Computed values

P on Si's site next to interstitial C in 4H-SiC (P63mc) (in its lowest form at each charge) was studied in HSE (remark: the spin is unsure; it may have changed its form; not checked against measurements), where its (+1/0) charge transition level above the VBM at -2% biaxial strain in the (001) plane equals 1.784 eV.